First-principles data

r²SCAN+rVV10 run on β-Si3N4(0001) surface with 6.0 NH2/nm² and 6.0 NH/nm², reaction N-SiH(NMe2)2* + NH2 → N-SiH(NH2)(NMe2)* + NMe2 (ligand's substitution by a radical; following N-H* + SiH(NMe2)3 → N-SiH(NMe2)2* + HNMe2; the grafted Si is bonded to one NH of the surface), surface cell area 1.50 nm² (remark: not checked against measurements; an electron probably moves on adsorption; the surface has already gained unpaired spins) finished: adsorption energy before reaction (negative if bound) = -0.64 eV